DFT results

- Pb2 S2 Se1 Sn2 Te1 in Cm, #8: HSE enthalpy of mixing ΔH$_{mix}$ from the Cm end members Pb$_{2}$Sn$_{2}$S$_{3}$Se and Pb$_{2}$Sn$_{2}$Te$_{3}$Se 13.75 meV/atom